Calculated properties

crystal & space group & functional & density [g/cm³] & energy above competing phases [meV/atom] \\
\hline
cubic Ni$_2$PbF$_6$ & #225 & r2SCAN+U & 5.91 & 60 \\
triclinic S$_4$Br$_8$B$_2$ & #1 & r2SCAN+D4 & 2.89 & 40 \\